{"formula": "TiTa₃", "sg": "No. 225", "xc": "r²SCAN", "D(E) averaged from about 0.2 eV below to about 0.2 eV above EF [states/eV per atom]": 1.656, "average vF [10⁵ m/s]": 4.201}